Calculations on Mn on Zn's site in wurtzite ZnO [P63mc] (charge +1, 4 unpaired electrons, no free-carrier scattering, averaged over directions) with PBEsol (partly with r2SCAN force constants) + T-matrix and Boltzmann transport (remark: the same calculation in r2SCAN missed its lab check on dopants that give free carriers; the defect's scattering is probably a little low; leaves out scattering by the defect's spin or reorientation; from a small supercell, whose images affect the defect strongly; sensitive to a small gap between the defect's levels) yield a threshold defect concentration (10% decrease in lattice thermal conductivity κ$_{lat}$, 300 K) of 2.8e+19 cm⁻³ and a threshold defect concentration (50% decrease in lattice thermal conductivity κ$_{lat}$, 300 K) of 4.3e+20 cm⁻³.

Calculations on a fluorine interstitial defect in alpha-gallia [No. 167] (charge -1, no free-carrier scattering, averaged over directions) with r2SCAN + T-matrix and Boltzmann transport (remark: this method missed its lab check on dopants that give free carriers; the defect's scattering is probably a little low) yield a threshold defect concentration (10% decrease in lattice thermal conductivity κ$_{lat}$, 300 K) of 1.5e+20 cm⁻³.

With PBEsol (partly with r2SCAN force constants) + T-matrix and Boltzmann transport, we obtain for a zinc interstitial defect in 4H-carborundum (4H polytype, neutral, averaged over directions) (remark: the same calculation in r2SCAN missed its lab check; from a small supercell, whose images affect the defect strongly) a threshold defect concentration (10% decrease in lattice thermal conductivity κ$_{lat}$, 300 K) of 2e+18 cm⁻³ and a threshold defect concentration (50% decrease in lattice thermal conductivity κ$_{lat}$, 300 K) of 3.7e+19 cm⁻³.